First-principles data

compound & symmetry & case & functional & remark & substitution energy [eV] \\
\hline
tetragonal Mo$_3$B$_2$ & P4/mbm & gallium incorporated on the boron sublattice (GaB), 1 of 12 replaced & r2SCAN+SOC & doubtful: it includes the strain energy of another functional's geometry & 2.07 \\
rhombohedral CdHgS$_2$ & R3m & selenium incorporated on the sulfur sublattice (SeS) (next to 3 Cd and 1 Hg), 1 of 14 replaced & DFT-LDA & doubtful: it includes the strain energy of another functional's geometry & 0.27 \\
trigonal GeSi$_2$ & P3m1 & arsenic incorporated on the silicon sublattice (AsSi) (next to 3 Ge and 1 Si), 1 of 16 replaced & DFT (PBE) & - & 0.41 \\
Sn2SiGe3 & P3m1 & P substituting for Ge (next to 1 Si and 3 Sn), 1 in 12 & DFT (PBEsol) & - & 0.09 \\
tetragonal nickel cobalt sulfide & I4$_1$/amd & silicon incorporated on the cobalt sublattice (SiCo), 1 of 8 replaced & DFT (PBE) & - & -0.20 \\
orthorhombic titanium & Cmmm & hafnium at a substitutional site (HfTi) (14-fold site), biaxial ε$_∥$ = +3% on (10$\bar{1}$0), doping level 1/36 & DFT (PBE) & - & -0.07 \\
orthorhombic titania & Pnma & niobium incorporated on the titanium sublattice (NbTi), 1 of 8 replaced & DFT (PBE) & doubtful: it includes the strain energy of another functional's geometry & 1.78 \\
triclinic BiSb$_3$Te$_6$ & P1 & chlorine incorporated on the tellurium sublattice (ClTe) (site 3 of 6), 1 of 18 replaced & r2SCAN+D3(BJ) & doubtful & -0.55 \\
monoclinic Na$_3$Ag$_2$Cl$_5$ & C2/m & oxygen incorporated on the chlorine sublattice (OCl) (site 1 of 3), 1 of 15 replaced & DFT (PBE) & - & 2.68 \\
trigonal Cu$_2$Al$_3$ & P$\bar{3}$m1 & germanium incorporated on the aluminum sublattice (GeAl) (11-fold site), biaxial ε$_∥$ = +1.6% on (0001), doping level 1/27 & r2SCAN meta-GGA & - & 0.96 \\
WO3 & P4/nmm & Mo substituting for W, under -1% of biaxial strain in the (001) plane, 1 in 8 & DFT (PBEsol) & - & 0.81 \\
trigonal InAl$_2$P$_3$ & P3m1 & zinc incorporated on the aluminum sublattice (ZnAl) (site 1 of 2), 1 of 8 replaced & MACE-MPA-0 (machine-learned potential) & - & 0.58 \\
GeSi5 & P2/m & Al substituting for Ge, 1 in 4 & DFT (PBEsol) & - & 0.83 \\
tetragonal LuCu$_5$ & I$\bar{4}$m2 & zirconium incorporated on the lutetium sublattice (ZrLu), biaxial ε$_∥$ = -2% on (001), doping level 1/4 & DFT (PBEsol) & doubtful & 0.31 \\
rhombohedral GST124 & R$\bar{3}$m & magnesium incorporated on the antimony sublattice (MgSb), 1 of 8 replaced & DFT (PBE) & doubtful: it includes the strain energy of another functional's geometry & -0.90 \\
trigonal Al$_2$Cu & P$\bar{3}$m1 & zinc incorporated on the aluminum sublattice (ZnAl), 1 of 18 replaced & DFT (PBEsol) & - & 0.20 \\
rhombohedral InSb$_3$Te$_6$ & R3m & iodine incorporated on the tellurium sublattice (ITe) (site 2 of 6), 1 of 24 replaced & r2SCAN+D3(BJ) & - & -0.09 \\
hexagonal Ta$_6$AlSiC$_4$ & P$\bar{6}$m2 & germanium incorporated on the silicon sublattice (GeSi), 1 of 4 replaced & DFT (PBE) & - & 0.20 \\
rhombohedral Sn$_3$Si$_5$ & R3m & arsenic incorporated on the silicon sublattice (AsSi) (site 4 of 5), biaxial ε$_∥$ = +1.6% on (0001), doping level 1/20 & DFT-LDA & - & 0.11 \\
tetragonal PtPdSi & I$\bar{4}$m2 & copper incorporated on the palladium sublattice (CuPd), 1 of 8 replaced & PET-OMat-S (machine-learned potential) & - & 1.04 \\
monoclinic MgHfSi$_2$O$_7$ & C2 & aluminum incorporated on the silicon sublattice (AlSi), 1 of 6 replaced & DFT (PBE) & - & 2.24 \\
trigonal K$_2$NaCl$_3$ & P$\bar{3}$m1 & selenium incorporated on the chlorine sublattice (SeCl) (next to 6 K), 1 of 12 replaced & DFT-LDA & doubtful: it includes the strain energy of another functional's geometry & 3.86 \\
CuPt-type InGaAs$_2$ & - & tin incorporated on the indium sublattice (SnIn), 1 of 7 replaced & DFT (PBEsol) & doubtful & 0.73 \\
monoclinic zirconium dioxide & - & sulfur incorporated on the oxygen sublattice (SO) (4-fold site), 1 of 16 replaced & DFT (PBE) & - & 4.43 \\
orthorhombic BaHgGeSe$_4$ & Ama2 & silicon incorporated on the germanium sublattice (SiGe), 1 of 4 replaced & MACE-MPA-0+D3(BJ) (machine-learned potential) & - & -0.60 \\
trigonal Ti$_3$Co$_3$Ge$_2$Si & P3 & gallium incorporated on the germanium sublattice (GaGe) (next to 6 Co and 3 Ti), 1 of 6 replaced & DFT (PBEsol) & - & 0.53 \\
InGa2AlO6 & R3 & Cd substituting for In, 1 in 4 & DFT (PBEsol) & - & 3.06 \\
TaW2MoS8 & P-6m2 & Te substituting for S (site 4 of 4), 1 in 24 & TPSS & doubtful: it includes the strain energy of another functional's geometry & 1.40 \\
InCu3O2 & R-3m & Zn substituting for Cu, 1 in 12 & DFT (PBE) & - & 0.12 \\
AuBe5-type ZrNi$_5$ & F$\bar{4}$3m & niobium incorporated on the zirconium sublattice (NbZr), 1 of 4 replaced & SevenNet-l3i5 (machine-learned potential) & - & 0.96 \\
rhombohedral lithium hydride & R$\bar{3}$m & manganese incorporated on the lithium sublattice (MnLi), biaxial ε$_∥$ = -2.4% on (111), doping level 1/16 & PET-OMat-S (machine-learned potential) & - & 1.68 \\
TaRe & Cmmm & Ag substituting for Re, 1 in 16 & DFT (PBE) & - & 1.82 \\